First-principles data

Compound & Space group & System & Functional & Remark & Result & measured \\
\hline
Ba₂GaNbO₆ & P4/mmm & - & r2SCAN & - & calculated widest DOS gap near the Fermi level E_F 0.991 eV; calculated energy of the lowest unoccupied state relative to the highest occupied state 0.991 eV & - \\
(100)-oriented MgCd₄S₃Te₂ surface & I4̄m2 & 6.5 Å thin film & PBEsol & - & surface energy σ 0.4 J/m² & - \\
α-tellurium dioxide & P4₁2₁2 & Cu on the Te site (CuTe), 1 of 16 replaced & r²SCAN+rVV10 & doubtful: it includes the strain energy of another functional's geometry & energy of substitution 3.7 eV & - \\
Cd5OS4 & I-4m2 & - & SevenNet-0 (machine-learned potential) & - & G_Hill 15.12 GPa; Hill Young's modulus E_H 41.73 GPa; C11 87.15 GPa; C12 40.46 GPa; C13 51.41 GPa; C33 64.12 GPa & - \\
(100)-oriented Sc₂ZrO surface & Cmmm & 7.2 Å thin film & r2SCAN & - & vacuum work function 3.6 eV & - \\
ZnN₆ & P1 & - & HSE06 & - & calculated widest DOS gap near the Fermi level E_F 5.260 eV; calculated energy of the lowest unoccupied state relative to the highest occupied state 5.260 eV & - \\
gamma-Ba₄Ta₂O₉ & P6₃/m & Br on the O site (BrO) (4-fold site), 1 of 18 replaced & PBEsol & - & total spin magnetic moment of the cell 1 μB & - \\
(110)-oriented HfTi₄MoN₆ surface & C2/m & 8.6 Å thin film & r²SCAN+rVV10 & - & vacuum work function 3.1 eV & - \\
Pt₃TeS₅ & - & 2D sheet & HSE03 & doubtful & VBM depth below vacuum 5.7 eV & - \\
K2NiF4-type distrontium ruthenate & - & Cl on the O site (ClO) (next to 2 Ru), 5% Cl-doped & r2SCAN & - & cell length c 12.84 angstrom; average distance from the dopant site to its 2 nearest neighbors 2.260 angstrom; ΔV_atom/V_atom 4.164 % & - \\
mercury(II) oxide & C2/c & Ag on the Hg site (AgHg), 1 of 18 replaced & r2SCAN & - & calculated widest DOS gap near the Fermi level E_F 0.481 eV; calculated energy of the lowest unoccupied state relative to the highest occupied state 0.481 eV & undoped HgO (Pnma): band gap = 2.2 eV \\
(100)-oriented Ca₂IrPdZn surface & Imm2 & 8.3 Å thin film & HSE06 & doubtful: it includes the strain energy of another functional's geometry & surface energy σ 1.1 J/m² & - \\
half-Heusler MgNiSb & - & Cd on the Mg site (CdMg), 1 of 8 replaced & r2SCAN & - & D(E) averaged from about 0.4 eV below to about 0.4 eV above E_F 0.459 states/eV per atom & - \\
(001)-oriented chromium antimony trisulfide surface & Pnma & 12.5 Å thin film & PET-OMat-S (machine-learned potential) & - & surface energy σ 0.1 J/m² & - \\
FrTl₂F₇ & Cmmm & - & r2SCAN & - & a-axis lattice constant 6.847 angstrom; unit cell dimension b 11.73 angstrom; cell length c 4.397 angstrom & - \\
beta-aluminum titanate & Cmcm & Pd on the Al site (PdAl), 25% Pd-doped & rSCAN & - & calculated widest DOS gap near the Fermi level E_F 0.575 eV; calculated energy of the lowest unoccupied state relative to the highest occupied state 0.575 eV & - \\